According to one-shot HSE06 on r2SCAN+rVV10 orbitals and geometries, a free-standing (111) film of 5 cation layers cut from cubic (Fm-3m) ZrO2 (bare, held to its symmetry) (remark: not checked against measurements; keeps its phase only while its symmetry is held) has a surface energy γ (mean of both faces) of 1.0 J/m2 and a ΔE vs. bulk monoclinic (P21/c) of 444.0 meV per cation.

According to transition-state theory on r2SCAN+rVV10, RuO4 adsorbed on a full inhibitor layer of HCOOH (bound by HCOOH + OH* → CHO2* + H2O; 1.4 per nm²), less one molecule per cell, on methylated a-SiO2 representing SiOCH, with surface densities of 2.8 nm⁻² for Si-CH3 and 1.4 nm⁻² for OH (1.45 nm² cell) (remark: not checked against measurements; one patch of a glass that a learned potential made; the slab may have a lower form; with estimated vibrations) has a k_B T² d ln k_des/dT for molecular desorption at 250 °C of 0.46 eV, a log10 of the pre-exponential for desorption of the adsorbed molecule without reaction, in s⁻¹, at 250 °C of 15.4, a base-10 logarithm of the rate constant for desorption of the intact molecule in s⁻¹ at 150 °C of 9.9, a base-10 logarithm of the rate constant for desorption of the intact molecule in s⁻¹ at 250 °C of 10.9 and a base-10 logarithm of the rate constant for desorption of the intact molecule in s⁻¹ at 350 °C of 11.6.

According to r2SCAN+rVV10, wurtzite AlN with Zn on 16.7% of the cation sites and Hf on 16.7% of the cation sites (stress-free, one quasi-random Al32Zn8Hf8N48 cell, lowest unconstrained path found for polarization reversal in 48 formula units) has a transition-state cell volume normalised by the number of cation sites of 22.97 Å3, a (c/a)_TS of 1.581 and a calculated E_g (at the transition state) of 2.3 eV.

At the r²SCAN level, Ta replacing Al in NiAl (Pm-3m) (remark: not checked against measurements) shows an E_f − E_f,min for Ta sites, Ni-rich limit bounded by zero native defect formation energy of 0.00 eV, an E_f − E_f,min for Ta sites, Al-rich limit bounded by zero native defect formation energy of 0.00 eV and a formation energy relative to the most stable Ta site, at the midpoint of the chemical potential range of 0.00 eV.